Computed values

Q: What does LDA + Kubo-Greenwood on PBEsol geometries give for a-Co65Ta35 (rapidly quenched liquid, ferromagnetic starting configuration, no atomic motion) (remark: the same calculation in PBEsol missed its lab check on glasses; from only two cells; a learned potential made the glass)?
A: The single-channel residual resistivity for spin along the starting moments is 290 μΩ cm and the single-channel residual resistivity for spin opposite to the starting moments is 290 μΩ cm.

Q: What does LDA + Kubo-Greenwood on PBEsol geometries give for anti-site disordering in tetragonal TiAl3 in I4/mmm (D0_22-type, order parameter η = 0.89 (η = 1 ordered, η = 0 random), moments initialized parallel, no thermal atomic motion, isotropic average) (remark: not checked against measurements; relaxed without spin)?
A: The residual resistivity ρ_↑ of the spin channel parallel to the initial magnetic moments is 210 μΩ cm and the residual resistivity ρ_↓ of the spin channel antiparallel to the initial magnetic moments is 210 μΩ cm.